Computed values

r2SCAN run on TaNb₄Ir₅ (space group P4/mmm, tetragonal) finished: theoretical band gap = 0.00 eV
HSE06 run on Sr₃(BO₃)P (space group P6₃/mmc, hexagonal) finished: theoretical band gap = 2.91 eV